We ran r2SCAN+rVV10 on HfTi2Te6 in P-31m and found that its minimum titanium–tellurium bond distance d_min is 2.78 Å and its minimum hafnium–tellurium bond distance d_min is 2.85 Å.

We ran r²SCAN on CaSiO3 in C2/c, #15 and found that its minimum silicon–oxygen bond distance d_min is 1.59 Å and its minimum calcium–oxygen bond distance d_min is 2.24 Å.